Computed values

r2SCAN predicts that monoclinic ordered Hf0.5Zr0.25Ti0.25Se2 (C2/m, #12) (remark: doubtful) has an electron effective mass of 0.54 m_e.

PBEsol predicts that orthorhombic NaMg2InSe2S2 (Fmm2, #42) has an electron effective mass of 0.23 m_e.

SOGGA11 predicts that orthorhombic MgAu2SiSe4 (Pmn21, #31) has an electron effective mass of 0.46 m_e.

r2SCAN predicts that monoclinic ordered BeHg0.5Zn0.5S2 (Cm, #8) has an electron effective mass of 0.24 m_e.

TASK predicts that tetragonal Al6As5Sb (P-4m2, #115) (remark: doubtful) has an electron effective mass of 0.30 m_e.

HSE06 gives cubic Ra2YPO6 (Fm-3m, #225) an electron effective mass of 1.20 m_e.

r2SCAN gives tetragonal K2MoF5 (P4/mmm, #123) (remark: not the ground state) an electron effective mass of 0.77 m_e.

r2SCAN predicts that monoclinic Cu2HfS3 (C2/m, #12) has an electron effective mass of 0.81 m_e.

SCAN predicts that Ga2BAlN3As (Pm) has an electron effective mass of 0.22 m_e.

r2SCAN predicts that rhombohedral CsAsTe2 (R3m, #160) has an electron effective mass of 0.14 m_e.

PBEsol predicts that BeGeN2 (I-42d) (remark: doubtful) has an electron effective mass of 0.37 m_e.

PBEsol predicts that trigonal ordered Cd0.75Zn0.25Te (P3m1, #156) has an electron effective mass of 0.07 m_e.